NiAl (Pm-3m), vacancy-mediated Mn diffusion, substituting for Ni, as a complex with a vacant Ni site; r2SCAN meta-GGA (remark: not checked against measurements); solute–vacancy binding enthalpy at 0 K (positive when the pair is bound) 0.09 eV
NiSi (Pnma), vacancy-mediated Zn diffusion, substitutional on the Si site, paired with a Si vacancy, b < a < c setting; PBEsol on r2SCAN geometries (remark: not checked against measurements); solute–vacancy binding enthalpy at 0 K (positive when the pair is bound) -0.11 eV